RPBE//r2SCAN+rVV10 run on Cl-covered W(110) (0.9 Cl atoms per nm² on the terrace), etch step *WO2Cl + *Cl → WO2Cl2(g) (the W is an adatom, and takes Cl from the terrace), 1.13 nm² surface cell (remark: not checked against measurements) finished: reaction energy (to the separated products) = 3.17 eV, reaction energy (to the adsorbed products, before desorption) = 1.01 eV, desorption energy of the gaseous product = 2.16 eV
rev-vdW-DF2 run on the reaction CH3CH(CH3)CH3* → CH3CH(CH2)CH3* + H* on Al-terminated θ-CuAl2(001) (remark: not checked against measurements) finished: reaction energy (each species adsorbed separately) = 0.33 eV
r2SCAN+rVV10 run on H-covered Si(001)-2×1, reaction SiH2(g) + H* → SiH3* (insertion in a surface bond) at a surface Ge atom next to Si, 2.36 nm² cell (remark: not checked against measurements; a structure isn't fully relaxed) finished: reaction energy (from the separated reactants to the product) = -3.10 eV
rev-vdW-DF2 run on reaction Ru(C6H6)(chd)* → Ru(C6H6)* + chd* on Al-terminated RuAl(100), chd: 1,3-cyclohexadiene (remark: this method puts whole depositions too far uphill) finished: reaction energy (each species adsorbed separately) = -2.74 eV